First-principles data

monoclinic HfO$_{2}$, Sr on the Hf site (SrHf), total magnetic moment 1 μB for q = -1 and 0 μB for q = -2 / HSE06 (remark: one charge is never the lowest (negative U); from an extrapolated curve; such values missed their lab check) / reorganisation energy λ for q = -1, starting at the q = -2 equilibrium geometry 1.27 eV / HR factor, q = -1, starting at the q = -2 geometry 39